Simulation summary

We ran DFT-PBEsol on HfZrSn2S8 (C2/m) and found that its average volume per atom is 22.9 Å^3/atom. When Cs$_{2}$CdZnF$_{6}$ (P4/mmm, #123) (P4/mmm-type order, 67% pairs of dissimilar atoms) is calculated with hybrid DFT (HSE06), the average volume per atom is 16.8 Å^3/atom.